{"compound": "ordered Hf0.5Ti0.5O2", "space_group": "P2/c", "system": "(001) slab, 5.0 Å film", "method": "GGA-PBE", "ionization energy [eV]": 6.01}
{"compound": "ordered Ga0.2Al0.8As", "space_group": "Imm2", "system": "(100) slab, 6.0 Å film", "method": "GGA-PBE", "ionization energy [eV]": 5.32}
{"compound": "zinc-blende gallium(III) antimonide", "system": "(110) slab, 4.4 Å film", "experiment": "ionisation energy 4.79 eV (single crystal, (110) face, 1x1 surface)", "method": "HSE06 hybrid DFT", "ionization energy [eV]": 5.24}
{"compound": "orthorhombic calcium zirconium trioxide", "system": "(100) slab, 5.8 Å film", "method": "DFT-LDA", "ionization energy [eV]": 5.60}
{"compound": "CrSiTe3 (chromium silicon tritelluride)", "space_group": "R-3", "system": "2D form, 1 layer", "method": "r2SCAN+rVV10", "ionization energy [eV]": 5.17}
{"compound": "Au2O3 (gold sesquioxide)", "space_group": "Fdd2", "system": "(010) slab, 9.6 Å film", "method": "DFT-LDA", "ionization energy [eV]": 6.91}
{"compound": "tetragonal gamma-lithium aluminium oxide", "system": "(001) slab, 9.4 Å film", "method": "GGA-PBE", "ionization energy [eV]": 6.29}
{"compound": "ZnSiN2 (zinc silicon nitride)", "space_group": "P3m1", "system": "(11-20) slab, 9.1 Å film", "method": "r2SCAN+rVV10", "ionization energy [eV]": 5.23}